{"formula": "wz-AlN:Mg,Hf with 8.33% Mg and 8.33% Hf as percentages of all cation sites", "case": "stress-free, one quasi-random Al40Mg4Hf4N48 cell", "xc": "r2SCAN+rVV10", "ECN of Al": 4.0, "average bond length of Al [Å]": 1.896, "ECN of Mg": 4.0, "average bond length of Mg [Å]": 2.053, "ECN of Hf": 4.0, "average bond length of Hf [Å]": 2.038}
{"formula": "Al-doped tetragonal (P42/nmc) Hf0.5Zr0.5O2 with Al on 6.25% of cation sites and compensating vacancies on 1.56% of O sites", "case": "clamped to the polar phase's (111) plane at +1% biaxial strain, in its own lowest orientation, one quasi-random Hf15Zr15Al2O63 cell", "xc": "r2SCAN+rVV10", "remark": "the tetragonal cell is distorted, and is tetragonal only on average", "ECN of Al": 4.2, "average bond length of Al [Å]": 1.846, "ECN of Hf": 6.1, "average bond length of Hf [Å]": 2.106, "ECN of Zr": 6.6, "average bond length of Zr [Å]": 2.151}
{"formula": "P6_3mc AlN", "case": "(0001) film at -1% biaxial strain", "xc": "r2SCAN+rVV10", "ECN of Al": 4.0, "average bond length of Al [Å]": 1.879, "ECN of N": 4.0, "average bond length of N [Å]": 1.879}
{"formula": "wz-AlN:Ca,Sn with 16.7% Ca and 16.7% Sn as percentages of all cation sites", "case": "stress-free, one quasi-random Al32Ca8Sn8N48 cell", "xc": "r2SCAN+rVV10", "ECN of Al": 3.9, "average bond length of Al [Å]": 1.908, "ECN of Ca": 4.0, "average bond length of Ca [Å]": 2.269, "ECN of Sn": 4.0, "average bond length of Sn [Å]": 2.061}
{"formula": "w-AlN:Y with Y at 33.3% of cation sites", "case": "stress-free, one quasi-random Al32Y16N48 cell", "xc": "r2SCAN+rVV10", "ECN of Al": 3.9, "average bond length of Al [Å]": 1.922, "ECN of Y": 4.1, "average bond length of Y [Å]": 2.228, "ECN of N": 3.4, "average bond length of N [Å]": 1.967}
{"formula": "AlN in the NaCl (B1) structure containing 41.7% lutetium on the metal sites", "case": "stress-free, one quasi-random Al28Lu20N48 cell", "xc": "r2SCAN+rVV10", "ECN of Al": 5.1, "average bond length of Al [Å]": 2.062, "ECN of Lu": 5.7, "average bond length of Lu [Å]": 2.272, "ECN of N": 5.0, "average bond length of N [Å]": 2.130}
{"formula": "oxygen-deficient antipolar Pbca ZrO2 with cation fractions of 6.25% Al and 3.12% Ce compensated by vacancies at 1.56% of the oxygen positions", "case": "stress-free, one quasi-random Zr29Al2CeO63 cell", "xc": "r2SCAN+rVV10", "ECN of Al": 5.4, "average bond length of Al [Å]": 1.945, "ECN of Zr": 6.7, "average bond length of Zr [Å]": 2.143, "ECN of Ce": 6.6, "average bond length of Ce [Å]": 2.281}
{"formula": "wurtzite AlN with Mg on 12.5% of the cation sites and Mo on 4.17% of the cation sites", "case": "stress-free, one quasi-random Al40Mg6Mo2N48 cell", "xc": "r2SCAN+rVV10", "ECN of Al": 3.9, "average bond length of Al [Å]": 1.888, "ECN of Mg": 3.9, "average bond length of Mg [Å]": 2.045, "ECN of Mo": 3.9, "average bond length of Mo [Å]": 1.867}